Relaxed structures from a DFT study of Fe on Ga's site near the interface of amorphous Al2O3 on amorphous InGaZnO4

They can include metastable forms and reference structures, such as a clean host or a free molecule. Learned potentials proposed many of the starting structures, and made any amorphous part.

A periodic cell (Al52FeGa19In20O158Zn20, charge -1, net moment 4 μB), relaxed in r2SCAN:
270
Lattice="11 0 0 0 11 0 0 0 25.6374" pbc="T T T"
O 7.603 9.472 0.2
O 0.267 9.936 0.189
Fe 8.309 3.599 0.549
In 2.608 3.973 0.485
O 5.706 7.205 0.637
Zn 6.994 0.241 0.722
Zn 3.59 0.557 0.676
Ga 5.731 5.308 1.035
In 3.58 7.544 1.082
O 1.404 7.775 1.15
In 9.432 9.091 1.069
O 5.952 3.212 1.198
In 0.021 6.163 1.233
O 9.183 5.094 1.304
O 3.88 5.4 1.312
O 3.163 2.227 1.649
Zn 0.048 2.962 1.617
O 3.322 9.842 1.603
O 0.573 0.926 1.718
Zn 1.422 9.817 1.858
O 9.301 2.302 1.958
O 1.058 4.476 2.183
O 5.801 0.276 2.379
O 8.704 10.598 2.428
O 9.602 7.544 2.545
Ga 5.737 2.106 2.582
Ga 10.166 0.627 2.866
O 6.414 5.583 2.852
Zn 8.468 5.833 3.009
O 4.276 7.711 3.098
Ga 2.814 2.037 3.429
O 0.285 9.786 3.454
In 4.229 9.893 3.508
Zn 8.797 2.927 3.703
O 0.99 6.716 3.691
O 7.098 2.106 3.856
O 4.562 2.719 3.903
Zn 4.979 4.72 3.944
Ga 1.348 4.883 3.994
Ga 10.711 8.053 3.957
In 7.339 10.913 4.149
O 2.889 0.392 4.193
Zn 2.814 7.151 4.244
In 6.008 7.332 4.303
O 1.618 3.016 4.377
O 9.367 4.588 4.355
O 10.094 1.459 4.539
O 5.971 9.396 4.505
O 3.2 5.223 4.577
O 7.898 6.914 5.03
Zn 1.488 10.231 4.951
O 2.873 8.86 5.116
Ga 5.714 2.445 5.494
O 6.151 4.265 5.536
O 8.695 10.053 5.514
Zn 0.108 2.956 5.674
O 10.629 8.134 5.774
O 0.856 4.918 5.919
O 6.578 0.913 5.965
In 8.238 5.029 6.016
O 5.036 6.848 6.141
In 2.791 4.057 6.392
In 9.754 0.532 6.472
O 4.142 2.345 6.594
In 8.649 8.245 6.617
Zn 0.26 6.541 6.724
O 0.812 10.752 6.72
In 3.826 8.31 6.91
Zn 2.729 0.928 7.055
O 9.719 2.626 7.059
O 1.493 2.526 7.177
O 4.13 10.403 7.296
Zn 5.616 5.408 7.377
O 9.385 6.314 7.423
O 1.72 7.678 7.609
In 6.34 10.818 7.671
O 7.395 4.425 7.828
O 7.026 8.816 7.831
Ga 0.793 9.293 7.873
O 8.425 0.409 8.148
O 3.981 4.513 8.059
In 8.073 2.544 8.52
Ga 4.393 2.703 8.555
O 10.101 9.043 8.621
O 6.059 1.869 8.66
In 0.231 3.039 8.793
O 4.162 8.326 9.031
O 3.303 1.166 9.107
Zn 8.515 5.504 9.056
Ga 3.847 10.223 9.201
O 5.909 6.114 9.271
O 1.927 9.764 9.335
O 10.922 1.129 9.585
Zn 2.239 7.601 9.574
O 9.425 3.804 9.658
In 6.27 8.146 9.664
O 5.658 10.387 9.826
O 1.683 3.88 10.009
In 9.341 10.91 9.988
Zn 1.629 0.517 10.108
Ga 9.974 7.887 10.125
O 8.304 7.06 10.24
Ga 4.669 5.27 10.318
O 4.528 3.402 10.387
O 0.477 6.91 10.374
Zn 6.094 1.264 10.562
O 8.049 1.492 10.595
O 3.187 6.399 10.757
Ga 2.87 2.988 11.194
O 9.757 9.354 11.298
In 1.199 5.311 11.591
O 2.185 1.374 11.705
In 9.201 2.828 11.714
O 3.379 9.342 11.822
O 5.428 5.909 12.004
Zn 7.52 6.257 11.966
Ga 4.217 7.49 11.968
O 5.891 8.469 11.959
O 5.21 1.208 12.247
O 10.966 3.655 12.256
O 8.123 4.513 12.39
Zn 5.004 10.311 12.362
O 2.836 4.223 12.533
O 10.123 1.051 12.767
Ga 0.945 1.246 13.044
Ga 9.8 8.921 13.093
O 8.305 7.732 13.213
Ga 2.296 9.108 13.324
Zn 4.358 4.878 13.422
O 0.554 8.264 13.411
O 3.267 7.34 13.509
O 0.592 5.596 13.635
Ga 5.929 2.019 13.693
O 7.783 2.162 13.768
Ga 6.694 8.425 13.761
O 1.537 10.736 13.923
O 5.877 3.826 14.018
Al 0.075 3.974 14.044
Al 7.761 4.038 14.049
O 6.259 10.179 14.06
O 1.016 2.502 14.337
Al 0.665 6.968 14.638
O 9.499 9.92 14.585
In 9.319 1.057 14.782
O 9.453 3.782 14.832
O 7.482 5.563 15.026
O 3.128 9.22 15.107
O 5.752 7.593 15.218
O 4.143 5.683 15.342
Al 3.662 7.495 15.324
O 5.33 1.434 15.386
O 10.222 7.222 15.6
O 1.99 6.764 15.736
Al 1.961 10.422 15.665
Al 6.2 10.913 15.667
O 3.091 3.39 15.843
Al 5.845 5.668 15.821
Al 8.659 6.473 16.04
Al 9.846 8.96 16.044
Al 1.425 2.509 16.087
O 0.684 4.255 16.095
Al 2.469 5.04 16.086
O 7.844 0.287 16.22
O 2.262 0.985 16.321
Al 4.61 2.743 16.427
O 8.206 8.23 16.355
O 0.474 9.654 16.387
O 10.552 1.861 16.466
Al 9.843 3.564 16.661
O 5.765 4.083 16.78
O 5.544 9.734 16.79
Al 6.531 8.204 16.929
O 8.093 2.784 17.227
O 8.944 5.127 17.181
O 3.979 7.649 17.292
O 6.67 6.374 17.36
Al 7.307 4.299 17.621
O 2.738 10.142 17.701
Al 7.913 1.131 17.775
Al 4.206 9.297 17.849
O 4.303 1.917 17.942
O 2.545 5.207 17.857
O 1.554 2.574 18.07
Al 0.995 9.57 18.105
Al 2.643 1.037 18.161
Al 2.761 6.867 18.349
O 10.325 3.5 18.502
O 6.498 0.515 18.641
Al 1.176 4.302 18.639
O 1.39 7.927 18.563
O 10.21 9.084 18.597
Al 10.9 1.786 18.654
O 6.775 8.488 18.705
O 0.883 0.207 18.836
O 9.338 0.804 18.761
O 0.129 5.731 18.892
Al 7.224 6.774 19.141
Al 9.477 5.022 19.242
O 7.498 4.708 19.332
O 8.959 6.809 19.342
Al 10.71 7.42 19.287
Al 5.124 1.482 19.483
O 4.574 9.32 19.625
Al 9.494 10.299 19.676
Al 6.399 9.947 19.793
O 3.347 0.848 19.9
O 3.486 6.737 19.961
O 1.911 4.253 20.337
O 5.963 6.361 20.323
O 0.469 1.928 20.461
O 5.992 2.776 20.454
O 8.005 10.168 20.518
Al 0.991 0.208 20.731
Al 6.167 4.598 20.778
Al 4.876 7.743 20.756
O 2.051 9.745 20.829
O 5.579 0.32 20.874
O 9.809 4.68 20.973
O 0.122 7.461 21.01
Al 3.764 10.412 20.972
Al 2.979 5.473 21.075
O 10.452 10.393 21.105
O 6.241 8.742 21.446
Al 1.338 3.015 21.48
O 4.402 4.556 21.639
Al 6.611 1.62 21.824
Al 0.1 5.776 21.849
Al 1.664 8.182 21.775
O 3.643 8.334 21.985
Al 7.605 9.604 22.147
O 8.261 2.304 22.227
O 1.88 6.322 22.161
O 7.199 4.854 22.278
Al 8.857 4.153 22.383
O 1.038 0.461 22.541
O 2.737 2.439 22.468
O 0.578 4.044 22.657
O 3.896 10.933 22.775
Al 4.173 3.35 22.921
Al 10.621 10.251 22.892
O 6.981 0.078 22.998
O 9.074 9.073 23.007
O 5.643 2.385 23.135
O 9.845 5.958 23.116
Al 2.506 0.864 23.303
O 0.774 8.856 23.282
O 5.042 6.5 23.489
Al 4.153 7.955 23.619
Al 6.563 5.756 23.683
Al 9.298 7.459 23.788
Al 5.373 10.853 23.773
Al 8.764 1.782 23.879
O 9.359 3.537 24.084
O 10.033 0.557 24.169
O 7.594 7.141 24.202
Al 0.089 3.996 24.325
O 5.374 9.141 24.259
O 4.064 3.449 24.684
O 2.841 8.06 24.76
O 2.184 0.58 24.966
Al 5.784 2.698 25.025
O 6.569 4.6 25.034
Al 1.052 8.409 25.032
O 7.575 1.912 25.215
O 1.015 5.178 25.238
Al 6.577 8.227 25.188
O 5.243 0.835 25.256
O 0.563 2.612 25.343
O 10.271 7.652 25.267
Al 0.476 0.774 25.475

A periodic cell (Al52FeGa19In20O158Zn20, charge -1), relaxed in r2SCAN:
270
Lattice="11 0 0 0 11 0 0 0 25.6374" pbc="T T T"
O 7.58 9.496 0.232
O 0.286 9.92 0.252
Fe 8.122 3.647 0.389
In 2.568 3.963 0.496
Zn 6.952 0.283 0.649
O 5.703 7.196 0.628
Zn 3.571 0.549 0.683
Ga 5.758 5.319 1.051
In 3.569 7.482 1.08
O 1.377 7.695 1.133
In 9.416 9.1 1.074
O 6.087 3.269 1.206
O 8.893 5.272 1.155
In 10.873 6.117 1.166
O 3.889 5.362 1.303
O 3.179 2.232 1.638
O 9.121 2.571 1.574
Zn 10.972 2.923 1.619
O 3.36 9.809 1.577
O 0.484 0.984 1.758
Zn 1.485 9.62 1.844
O 0.963 4.475 2.175
O 5.857 0.307 2.337
O 9.652 7.551 2.545
O 8.841 10.602 2.489
Ga 5.853 2.133 2.586
O 6.382 5.588 2.88
Zn 8.439 5.779 2.982
Ga 10.417 0.322 3.086
O 4.293 7.702 3.083
Ga 2.869 2.033 3.423
Zn 8.882 2.878 3.449
O 0.43 9.729 3.506
In 4.299 9.881 3.466
O 1.067 6.723 3.733
O 7.197 2.094 3.856
O 4.626 2.69 3.885
Zn 4.994 4.7 3.97
Ga 1.358 4.878 3.967
Ga 10.747 7.987 3.979
O 2.936 0.364 4.135
In 7.408 10.923 4.132
O 9.375 4.516 4.288
Zn 2.885 7.132 4.289
In 6.041 7.318 4.293
O 1.67 3.011 4.369
O 6.057 9.382 4.423
O 10.14 1.463 4.502
O 3.219 5.199 4.572
O 7.937 6.877 5.017
Zn 1.633 10.208 5.034
O 2.984 8.848 5.14
Ga 5.725 2.421 5.508
O 6.17 4.232 5.546
O 8.767 10.061 5.505
Zn 0.106 2.973 5.637
O 10.658 8.125 5.785
O 6.565 0.871 5.938
O 0.855 4.904 5.897
In 8.285 4.967 5.98
O 5.07 6.836 6.134
In 2.793 4.037 6.375
In 9.784 0.549 6.491
O 4.144 2.324 6.591
In 8.664 8.228 6.598
Zn 0.286 6.526 6.735
O 0.842 10.746 6.733
O 9.719 2.636 7.038
In 3.879 8.291 6.951
Zn 2.731 0.93 7.106
O 1.486 2.519 7.169
O 4.141 10.396 7.328
Zn 5.645 5.387 7.368
O 9.408 6.297 7.407
O 1.745 7.671 7.617
In 6.347 10.82 7.676
O 7.421 4.429 7.816
O 7.035 8.812 7.812
Ga 0.809 9.282 7.886
O 3.99 4.508 8.037
O 8.428 0.417 8.145
In 8.082 2.552 8.521
Ga 4.402 2.712 8.554
O 10.113 9.044 8.626
O 6.066 1.875 8.651
In 0.24 3.047 8.787
Zn 8.537 5.512 9.037
O 3.313 1.173 9.127
O 4.185 8.323 9.067
Ga 3.861 10.22 9.231
O 5.919 6.111 9.266
O 1.94 9.76 9.35
O 10.929 1.124 9.558
Zn 2.244 7.596 9.585
O 9.439 3.808 9.658
In 6.3 8.142 9.662
O 5.679 10.392 9.836
O 1.689 3.883 10.011
In 9.343 10.917 9.989
Zn 1.628 0.516 10.114
Ga 9.984 7.893 10.132
O 8.313 7.062 10.238
Ga 4.684 5.279 10.325
O 4.537 3.412 10.385
O 0.483 6.914 10.385
Zn 6.101 1.274 10.56
O 8.055 1.504 10.593
O 3.194 6.398 10.767
Ga 2.88 2.99 11.19
O 9.759 9.361 11.302
In 1.205 5.311 11.596
O 2.18 1.383 11.706
In 9.203 2.842 11.714
O 3.386 9.356 11.824
O 5.435 5.919 12.011
Zn 7.527 6.267 11.969
Ga 4.223 7.501 11.969
O 5.897 8.476 11.966
O 5.212 1.22 12.244
O 10.967 3.663 12.265
O 8.124 4.523 12.394
Zn 5.017 10.321 12.361
O 2.84 4.219 12.537
O 10.119 1.062 12.768
Ga 0.941 1.26 13.046
Ga 9.8 8.934 13.098
O 8.307 7.742 13.22
Ga 2.298 9.122 13.324
Zn 4.355 4.889 13.423
O 0.555 8.278 13.416
O 3.268 7.355 13.51
O 0.595 5.607 13.641
Ga 5.925 2.03 13.693
O 7.778 2.173 13.773
Ga 6.694 8.434 13.765
O 1.537 10.749 13.923
O 5.873 3.837 14.02
Al 0.071 3.986 14.053
Al 7.757 4.049 14.052
O 6.259 10.19 14.064
O 1.004 2.51 14.347
Al 0.661 6.981 14.642
O 9.495 9.933 14.591
In 9.314 1.069 14.784
O 9.447 3.794 14.838
O 7.476 5.575 15.029
O 3.124 9.233 15.112
O 5.746 7.605 15.222
O 4.135 5.696 15.345
Al 3.657 7.508 15.326
O 5.322 1.447 15.386
O 10.217 7.236 15.604
O 1.985 6.778 15.743
Al 1.956 10.438 15.665
Al 6.193 10.926 15.669
O 3.083 3.404 15.848
Al 5.838 5.684 15.821
Al 8.654 6.488 16.041
Al 1.418 2.523 16.093
O 0.676 4.269 16.096
Al 2.462 5.054 16.093
Al 9.84 8.975 16.052
O 7.836 0.302 16.223
O 2.256 0.999 16.326
Al 4.604 2.757 16.427
O 8.199 8.244 16.359
O 0.47 9.669 16.388
O 10.544 1.874 16.479
Al 9.834 3.578 16.665
O 5.756 4.098 16.779
O 5.535 9.747 16.792
Al 6.523 8.218 16.931
O 8.083 2.801 17.233
O 8.935 5.144 17.185
O 3.968 7.661 17.3
O 6.66 6.389 17.361
Al 7.296 4.317 17.621
O 2.732 10.16 17.709
Al 7.902 1.147 17.777
O 4.3 1.937 17.945
O 2.53 5.219 17.866
Al 4.197 9.31 17.853
O 1.546 2.59 18.074
Al 0.987 9.588 18.105
Al 2.637 1.056 18.165
Al 2.745 6.881 18.352
O 10.317 3.517 18.504
O 6.487 0.528 18.643
Al 10.886 1.798 18.648
Al 1.158 4.315 18.647
O 1.378 7.946 18.567
O 10.197 9.101 18.592
O 6.757 8.503 18.709
O 0.872 0.221 18.839
O 9.324 0.817 18.765
O 0.116 5.751 18.893
Al 7.208 6.788 19.144
Al 9.461 5.043 19.238
O 7.484 4.734 19.329
O 8.944 6.832 19.341
Al 10.697 7.44 19.287
Al 5.123 1.504 19.488
O 4.556 9.337 19.633
Al 9.478 10.31 19.677
Al 6.381 9.964 19.797
O 3.338 0.879 19.902
O 3.46 6.75 19.969
O 5.944 6.378 20.327
O 1.873 4.264 20.356
O 0.445 1.937 20.458
O 6.008 2.792 20.454
O 7.989 10.18 20.521
Al 0.968 0.221 20.733
Al 6.163 4.615 20.78
Al 4.853 7.757 20.762
O 2.039 9.768 20.839
O 5.569 0.341 20.878
O 9.787 4.704 20.966
O 0.108 7.482 21.013
Al 3.748 10.447 20.966
Al 2.955 5.482 21.079
O 10.434 10.4 21.109
Al 1.292 3.022 21.493
O 6.217 8.759 21.455
O 4.381 4.562 21.63
Al 6.619 1.65 21.837
Al 0.068 5.792 21.839
Al 1.652 8.195 21.782
O 3.614 8.327 21.997
Al 7.583 9.622 22.15
O 1.844 6.314 22.172
O 8.275 2.349 22.279
O 7.195 4.879 22.277
Al 8.873 4.218 22.426
O 1.004 0.485 22.546
O 2.69 2.467 22.498
O 0.475 4.02 22.665
O 3.862 10.953 22.767
Al 4.143 3.368 22.922
Al 10.604 10.269 22.9
O 6.958 0.095 22.999
O 9.056 9.1 23.009
O 5.609 2.402 23.116
O 9.781 5.969 23.09
Al 2.471 0.876 23.321
O 0.76 8.873 23.289
O 5.014 6.499 23.493
Al 4.137 7.961 23.628
Al 6.548 5.783 23.671
Al 9.263 7.479 23.774
Al 5.341 10.868 23.757
Al 8.77 1.815 23.923
O 10.022 0.565 24.217
O 9.337 3.572 24.215
O 7.56 7.181 24.182
O 5.353 9.157 24.264
Al 0.092 3.959 24.358
O 4.053 3.468 24.691
O 2.825 8.049 24.768
O 2.163 0.536 24.978
Al 5.756 2.717 24.996
O 6.577 4.599 24.997
Al 1.037 8.387 25.028
O 5.2 0.857 25.235
O 7.496 1.948 25.163
O 0.983 5.186 25.225
O 10.245 7.675 25.242
Al 6.561 8.25 25.2
O 0.636 2.599 25.349
Al 0.469 0.759 25.531

A periodic cell (Al52FeGa19In20O158Zn20, net moment 1 μB), relaxed in r2SCAN:
270
Lattice="11 0 0 0 11 0 0 0 25.6374" pbc="T T T"
O 7.581 9.483 0.226
O 0.288 9.913 0.243
Fe 8.234 3.694 0.415
In 2.58 3.958 0.487
Zn 6.934 0.25 0.667
Zn 3.568 0.55 0.68
O 5.72 7.194 0.667
O 8.932 5.242 1.14
Ga 5.722 5.308 1.067
In 3.585 7.505 1.078
O 1.392 7.708 1.135
In 9.418 9.091 1.056
O 5.916 3.236 1.192
In 10.934 6.132 1.176
O 3.861 5.38 1.311
O 3.102 2.217 1.643
O 9.114 2.658 1.616
Zn 0.019 2.89 1.63
O 3.357 9.812 1.583
O 0.414 0.968 1.743
Zn 1.483 9.63 1.84
O 0.926 4.474 2.191
O 5.828 0.281 2.346
O 9.647 7.512 2.526
O 8.816 10.585 2.479
Ga 5.821 2.109 2.583
O 6.391 5.561 2.876
Zn 8.432 5.803 2.993
Ga 10.39 0.29 3.1
O 4.298 7.696 3.09
Ga 2.853 2.023 3.438
Zn 8.878 2.869 3.533
O 0.413 9.711 3.495
In 4.285 9.875 3.479
O 1.064 6.712 3.713
O 7.192 2.068 3.819
O 4.611 2.671 3.895
Zn 4.995 4.685 3.978
Ga 1.344 4.869 3.98
Ga 10.739 7.965 3.97
O 2.906 0.349 4.137
In 7.392 10.91 4.14
O 9.363 4.544 4.279
Zn 2.882 7.116 4.282
In 6.031 7.316 4.302
O 1.642 3.001 4.369
O 10.121 1.46 4.493
O 6.037 9.38 4.454
O 3.212 5.182 4.569
O 7.931 6.884 5.009
Zn 1.614 10.182 5.039
O 2.971 8.831 5.135
Ga 5.705 2.413 5.523
O 6.178 4.216 5.536
O 8.772 10.063 5.501
Zn 0.124 2.952 5.67
O 10.648 8.111 5.768
O 6.576 0.88 5.941
O 0.852 4.905 5.902
In 8.279 4.979 5.984
O 5.056 6.82 6.132
In 2.79 4.043 6.388
In 9.773 0.546 6.511
O 4.13 2.321 6.594
In 8.669 8.234 6.609
Zn 0.285 6.53 6.744
O 0.831 10.743 6.728
In 3.877 8.29 6.948
O 9.706 2.634 7.026
Zn 2.725 0.925 7.115
O 1.484 2.523 7.183
O 4.135 10.394 7.32
Zn 5.643 5.392 7.384
O 9.403 6.292 7.4
O 1.74 7.678 7.612
In 6.345 10.818 7.677
O 7.418 4.433 7.812
O 7.026 8.804 7.8
Ga 0.808 9.29 7.9
O 3.991 4.506 8.034
O 8.424 0.413 8.16
In 8.075 2.554 8.525
O 6.063 1.878 8.646
Ga 4.397 2.713 8.563
O 10.105 9.034 8.607
In 0.24 3.048 8.808
Zn 8.532 5.514 9.042
O 3.315 1.167 9.124
O 4.185 8.321 9.058
Ga 3.863 10.215 9.23
O 5.918 6.11 9.273
O 1.941 9.759 9.351
O 10.939 1.1 9.51
Zn 2.245 7.591 9.582
O 9.436 3.808 9.652
In 6.3 8.144 9.664
O 5.688 10.389 9.814
O 1.691 3.892 10.012
In 9.343 10.939 10.018
Zn 1.632 0.515 10.118
Ga 9.982 7.899 10.127
O 8.311 7.07 10.229
Ga 4.688 5.282 10.345
O 4.534 3.416 10.386
O 0.479 6.913 10.371
Zn 6.096 1.268 10.558
O 8.049 1.52 10.591
O 3.196 6.404 10.768
Ga 2.878 3.001 11.199
O 9.759 9.365 11.295
In 1.201 5.321 11.601
O 2.174 1.393 11.699
In 9.187 2.851 11.735
O 3.39 9.366 11.816
O 5.436 5.928 12.018
Zn 7.527 6.285 11.976
Ga 4.225 7.51 11.97
O 5.901 8.483 11.958
O 5.211 1.222 12.239
O 10.961 3.669 12.263
O 8.12 4.54 12.393
Zn 5.008 10.326 12.388
O 2.84 4.232 12.538
O 10.114 1.053 12.742
Ga 0.934 1.262 13.038
Ga 9.803 8.944 13.099
O 8.309 7.755 13.212
Ga 2.297 9.126 13.316
Zn 4.354 4.895 13.434
O 0.553 8.282 13.406
O 3.265 7.364 13.505
O 0.591 5.615 13.638
Ga 5.931 2.036 13.685
O 7.787 2.183 13.75
Ga 6.698 8.441 13.768
O 1.535 10.753 13.91
O 5.876 3.841 14.016
Al 0.07 3.995 14.057
Al 7.753 4.064 14.053
O 6.257 10.196 14.061
O 0.993 2.508 14.339
Al 0.659 6.99 14.64
O 9.496 9.941 14.591
In 9.315 1.075 14.779
O 9.441 3.8 14.836
O 7.476 5.588 15.03
O 3.129 9.245 15.102
O 5.747 7.616 15.221
O 4.137 5.706 15.341
Al 3.657 7.519 15.323
O 5.325 1.455 15.376
O 10.217 7.245 15.604
O 1.986 6.787 15.738
Al 1.958 10.447 15.651
Al 6.192 10.934 15.668
O 3.083 3.411 15.834
Al 5.839 5.698 15.825
Al 8.655 6.497 16.044
Al 1.418 2.527 16.084
O 0.675 4.273 16.08
Al 2.461 5.06 16.083
Al 9.841 8.984 16.058
O 7.835 0.314 16.218
O 2.26 1.006 16.315
Al 4.606 2.767 16.415
O 8.199 8.253 16.358
O 0.477 9.676 16.377
O 10.542 1.877 16.471
Al 9.83 3.58 16.663
O 5.757 4.109 16.775
O 5.54 9.757 16.796
Al 6.526 8.227 16.934
O 8.083 2.809 17.235
O 8.937 5.15 17.188
O 3.97 7.672 17.293
O 6.66 6.399 17.365
Al 7.294 4.324 17.622
O 2.738 10.17 17.706
Al 7.907 1.154 17.774
O 4.306 1.944 17.934
O 2.53 5.223 17.855
Al 4.2 9.318 17.851
O 1.547 2.591 18.066
Al 0.992 9.594 18.091
Al 2.644 1.062 18.153
Al 2.744 6.886 18.339
O 10.324 3.52 18.5
O 6.493 0.539 18.648
Al 10.892 1.799 18.648
Al 1.165 4.316 18.641
O 1.382 7.955 18.565
O 10.196 9.104 18.572
O 6.759 8.51 18.715
O 0.876 0.219 18.839
O 9.329 0.821 18.762
O 0.125 5.755 18.894
Al 7.214 6.795 19.147
Al 9.467 5.049 19.226
O 7.481 4.742 19.332
O 8.95 6.837 19.339
Al 10.703 7.446 19.281
Al 5.127 1.52 19.478
O 4.561 9.351 19.636
Al 9.483 10.311 19.667
Al 6.389 9.976 19.794
O 3.345 0.896 19.895
O 3.468 6.752 19.952
O 1.89 4.258 20.346
O 5.956 6.392 20.342
O 0.454 1.933 20.458
O 5.999 2.805 20.461
O 7.996 10.186 20.522
Al 0.977 0.216 20.73
Al 4.855 7.77 20.747
Al 6.164 4.628 20.784
O 5.573 0.355 20.883
O 2.067 9.772 20.856
O 9.789 4.706 20.956
O 0.117 7.486 21.008
Al 3.763 10.477 20.955
Al 2.962 5.487 21.065
O 10.447 10.386 21.098
Al 1.313 3.017 21.482
O 6.212 8.776 21.465
O 4.388 4.581 21.64
Al 6.611 1.657 21.83
Al 0.074 5.791 21.825
Al 1.668 8.187 21.778
O 3.624 8.271 22.009
Al 7.591 9.625 22.148
O 1.845 6.303 22.164
O 8.271 2.337 22.26
O 7.197 4.869 22.293
Al 8.873 4.2 22.399
O 1.004 0.481 22.549
O 2.708 2.46 22.497
O 0.487 4.01 22.653
O 3.873 10.943 22.77
Al 4.154 3.375 22.919
Al 10.61 10.255 22.886
O 6.975 0.101 23.015
O 9.062 9.091 23.008
O 5.627 2.413 23.133
O 9.803 5.96 23.093
Al 2.477 0.867 23.315
O 0.765 8.863 23.287
O 5.035 6.46 23.596
Al 4.149 7.925 23.636
Al 6.582 5.762 23.704
Al 9.283 7.472 23.769
Al 5.351 10.841 23.755
Al 8.75 1.787 23.9
O 10.01 0.549 24.207
O 9.328 3.562 24.174
O 7.586 7.165 24.201
Al 0.092 3.954 24.337
O 5.359 9.136 24.268
O 4.065 3.48 24.689
O 2.833 8.046 24.77
O 2.16 0.545 24.978
Al 5.745 2.692 25.016
Al 1.05 8.389 25.02
O 6.661 4.599 25.07
O 5.219 0.837 25.237
O 7.534 1.979 25.213
O 0.99 5.163 25.231
O 10.26 7.657 25.249
Al 6.564 8.226 25.203
O 0.596 2.588 25.345
Al 0.452 0.749 25.506
